PBEsol run on TiNi5 (Cmmm) finished: cell volume per atom = 11.0 A^3/atom
MACE-MPA-0 (machine-learned potential) run on RbZn₄As₃ (rubidium zinc arsenide) (P4/mmm, no. 123), +0.5% biaxial strain in the (001) plane finished: strain energy per atom = 0.237 meV per atom, average of the two in-plane principal stresses (tension taken as positive) = 0.318 GPa
r2SCAN run on CsKMoBr₆ (cesium potassium molybdenum bromide) (F-43m, no. 216), on the lattice of CsKUBr6 finished: DOS near EF (about ±0.2 eV) = 0.752 states/eV per atom, spin polarization near the Fermi level = 100 %, maximum local spin moment = 1.815 μ_B
r2SCAN run on BaCaTi2O6 (Amm2), +3% biaxial strain in the (010) plane, other dimensions held finished: hole effective mass (harmonic mean over directions) = 1.380 m0, strain energy per atom = 20.29 meV per atom, average of the two in-plane principal stresses (tension taken as positive) = 8.476 GPa
PBEsol run on zinc molybdate (ZnMoO₄) (I4₁/a, no. 88) finished: conduction-band effective mass = 0.99 m0
r2SCAN run on B2 indium monotelluride finished: DOS near EF (about ±0.2 eV) = 0.600 states/eV per atom, mean magnitude of the group velocity on the Fermi surface = 7.318 10⁵ m/s
HSE06+D3 run on C₂₀H₂₀S₂ (P-1, no. 2) finished: unit cell dimension a = 4.625 angstrom, b-axis lattice constant = 7.362 angstrom, lattice parameter c = 12.29 angstrom, volumetric mass density = 1.332 g/cc, mean distance to the closest neighbouring atom = 1.176 angstrom, smallest first-neighbour distance of carbon = 1.083 angstrom
BLYP run on Zr₂PbP (zirconium lead phosphide) (P6₃/mmc, no. 194) (remark: doubtful: the average over energy may be far from the value at the Fermi level itself, and can even change the other way) finished: DOS near EF (about ±0.2 eV) = 0.758 states/eV per atom